First-principles data

DFT-LDA run on trigonal Cl6CsIrNi (P312) (remark: doubtful: it includes the strain energy of another functional's geometry) finished: formation energy per atom = -1.1 eV/atom
MACE-MPA-0 (machine-learned potential) run on rhombohedral InNTi2 (R-3m) finished: formation energy per atom = -1.1 eV/atom